Simulation summary

bare TiN(100), reaction HfCp2Cl2 → C10H9Cl2Hf* + H* (by C-H scission, with the H going to the surface's N; HfCp2Cl2 = dichlorobis(cyclopentadienyl)hafnium), 1.16 nm² cell
functional: RPBE//r2SCAN+rVV10
remark: not checked against measurements
reaction energy from the separated reactants to the adsorbed products: 1.20 eV

m-hafnium oxide, As on the O site, charge 0, spin 1/2, on the O site with 3 Hf at a mean 2.08 Å, about C1 symmetry, nucleus: O with 3 Hf at 2.07 to 2.21 Å, 2.59 Å from the atom with the most spin
functional: r2SCAN on HSE06 geometries
remark: this charge is never the stable one; the sign means little, as η is near 1
quadrupolar coupling constant χ of oxygen-17: -1.27 MHz